Task: estimate the HSE06 on r²SCAN geometries result for a Zn atom (neighbours O at 1.95, 1.96, 2.04 and 2.25 Å; nearest metal Zn at 2.64 Å; 1.75 Å from the defect) at an O vacancy (charge +1; the missing O was bonded to 2 In and 1 Zn; nearest metals Zn at 1.8 Å, In at 2.2 Å, In at 2.3 Å, Zn at 3.2 Å and Zn at 3.3 Å) in amorphous In-Zn oxide (In:Zn = 1:3) (remark: not checked against measurements; a learned potential made the glass; it may ionize in a larger cell; the isotropic part lacks core polarization; this form is never the stable one in HSE06).
Answer: ⁶⁷Zn isotropic hyperfine parameter A_iso 14.4 MHz, ⁶⁷Zn HFC tensor principal value of least magnitude 10.1 MHz, ⁶⁷Zn hyperfine principal value (intermediate in magnitude) 13.3 MHz and ⁶⁷Zn hyperfine principal value (largest in magnitude) 19.9 MHz

Q: What does r²SCAN give for an interstitial B atom in TaN in No. 187 (most stable site, B takes a site of N and pushes that atom out, B next to 1 N, host N displaced off the lattice sites)?
A: The minimum B-N distance is 1.53 Å and the distance from B to the nearest ideal N lattice site (vacant) is 0.19 Å.

Q: What does optB88-vdW//rev-vdW-DF2 give for SiH3_ad → SiH2_ad + H_ad on IrSi (011) (Si-terminated, axes b < a < c) (remark: the same calculation in rev-vdW-DF2 missed its lab check; the saddle is mainly another motion than the bond's breaking; further bonds break past the saddle)?
A: The Ea from the adsorbed reactant is 0.52 eV.

Q: What does rev-vdW-DF2 give for Zn(iPr-amd)(C2H5) adsorbed on Cu(111) (iPr-amd: N,N'-diisopropylacetamidinate) (remark: this method missed its lab check; some starts fell apart, so it may be short-lived)?
A: The ΔE_ads (negative for stable adsorption) is -1.48 eV and the formation energy referenced to solid Zn and gas-phase CH4, NH3 and H2 is 7.27 eV.

Task: estimate the optB88-vdW//rev-vdW-DF2 result for PdAl2 in No. 225 (remark: not checked against measurements; counts from a falsely ferromagnetic state of an element).
Answer: Gibbs free energy of formation at 200 °C (harmonic approximation) -0.659 eV/atom, Gibbs free energy of formation at 300 °C (harmonic approximation) -0.657 eV/atom and Gibbs free energy of formation at 400 °C (harmonic approximation) -0.655 eV/atom

Task: estimate the r²SCAN+rVV10 result for a substrate-free film of 8 cation layers cut parallel to (10-10) from a wurtzite-type GaN crystal (P63mc) (adsorbate-free) (remark: not checked against measurements).
Answer: separation of cation layers 1 and 2 (layer 1 outermost, mean of the two faces) 2.683 Å, separation of cation layers 2 and 3 (layer 1 outermost, mean of the two faces) 2.744 Å, separation of cation layers 3 and 4 (layer 1 outermost, mean of the two faces) 2.752 Å and separation of cation layers 4 and 5 (layer 1 outermost, mean of the two faces) 2.753 Å

Q: What does PBEsol ΔSCF on r²SCAN+rVV10 geometries give for a Mo atom (bonded to 6 F, and to Ir of the surface) of intact adsorbed MoF6 on bare Ir(111) (coverage 0.98 per nm²) (remark: not checked against measurements; partly dissociated, with a bond stretched by over 18%; less sure for a transition metal in a compound)?
A: The Mo 3d5/2 BE shift from Mo with 6 bonded F neighbors in MoF6 vapor (WF of the adsorbate-free surface added) is -6.63 eV.

Task: estimate the HSE06 on r²SCAN geometries result for an In atom (neighbours O at 2.11, 2.13, 2.14, 2.15 and 2.24 Å; nearest metal Zn at 3.23 Å; 5.23 Å from the defect) at an O vacancy (charge +1; the missing O was bonded to 2 Ga and 2 Zn; nearest metals Ga at 1.9 Å, Zn at 2.4 Å, Zn at 2.4 Å, Ga at 2.7 Å and Ga at 3.5 Å) in amorphous In-Ga-Zn-O (In:Ga:Zn = 1:3:6) (remark: not checked against measurements; a learned potential made the glass; this method's Ga and In couplings were 30 to 70% too small in two measured radicals; the isotropic part lacks core polarization; this form is never the stable one in HSE06).
Answer: isotropic hyperfine interaction with the indium-115 nucleus 21.8 MHz, ¹¹⁵In HFCC (smallest-magnitude principal component) 20.9 MHz, ¹¹⁵In A-tensor principal value (middle by absolute value) 21.1 MHz and ¹¹⁵In A-tensor principal value (largest by absolute value) 23.4 MHz

Q: What does PBE0-D3(BJ)//ωB97X-D3(BJ) give for gaseous RhH2Cl (name: chlorodihydridorhodium) (remark: not checked against measurements)?
A: The VDE of the anion is 3.11 eV.

Q: What does scalar-relativistic PBE0 give for an isolated system of one neutral scandium atom and one neutral tungsten atom (lowest-energy state found, zero impact parameter, as a function of c.m. collision energy) (remark: not checked against measurements)?
A: The minimum approach distance at an energy of 300 eV is 0.839 Å, the minimum approach distance at an energy of 1000 eV is 0.617 Å and the minimum approach distance at an energy of 3000 eV is 0.440 Å.

Q: What does r²SCAN with semicore states give for an In atom (bonded to 5 O at 2.03 to 2.19 Å) in amorphous In-Ga-Zn-O (In:Ga:Zn = 2:1:3) (no defects, quench #2) (remark: such values missed their lab check, which had only other elements; a learned potential made the glass)?
A: The ¹¹⁵In quadrupolar coupling constant C_Q is -342 MHz.

Q: What does optB86b-vdW on r²SCAN geometries give for Vac_Nb migration in NbC in No. 225 (self-diffusion, chemical potentials bounded by the elemental phases or spontaneous vacancy formation, competing compounds not considered) (remark: the same calculation in r2SCAN missed its lab check; diffusion in real samples may be far faster)?
A: The diffusion activation energy at the equilibrium vacancy concentration under Nb-rich conditions is 8.62 eV and the diffusion activation energy at the equilibrium vacancy concentration under C-rich conditions is 8.49 eV.

Task: estimate the r²SCAN with HSE06 band edges result for O-site B in WO3 in No. 14 (4e site, 2 × W at avg. 1.91 Å, most favorable growth limit for this defect, Δμ(B) = -2.89 eV, Δμ(O) = -2.3 eV vs. the elements) (remark: a lower state may be missing; an unsure finite-size correction; not checked against measurements).
Answer: charge-state +5 formation energy (EF at the VB maximum) -11.51 eV and defect formation energy E^f for a mid-gap Fermi level -3.74 eV

Q: What does scalar-relativistic LDA give for an isolated system of one neutral fluorine atom and one neutral tin atom (lowest-energy electronic solution found, classical scattering integral over the repulsive part of the pair potential, energy as ECM) (remark: not checked against measurements)?
A: The transport cross section at 100 eV is 3.18 Å², the transport cross section at 300 eV is 1.90 Å², the transport cross section at 1000 eV is 0.941 Å² and the transport cross section at 3000 eV is 0.437 Å².

Q: What does PBE0-D3(BJ)/SMD//B3LYP-D4 give for Ge-Ge bond breaking in Ge(GeH3)(SiH3)(OH)-GeH3 (cluster model of SiGe, etchant: HF, solvent: water) (3 additional explicit water molecules, 1 M etchant, direct pathway without adduct formation) (remark: this method missed its lab check; the change with temperature is unreliable; ωB97M-V's barriers for Ge and SiGe are far above those from measured etch rates)?
A: The decadic logarithm of the Eyring–Polanyi rate per bond in s⁻¹ at 80 °C with etchant at 1 mol dm⁻³ is -8.5.

Q: What does ωB97M-V//ωB97X-D3(BJ) give for the gas-phase dissociative electron attachment e⁻ + MoO2ClBr → MoO2Br⁻ + Cl (remark: not checked against measurements; a ground state's spin is unsure)?
A: The thermodynamic threshold (T = 0 K) is 1.44 eV.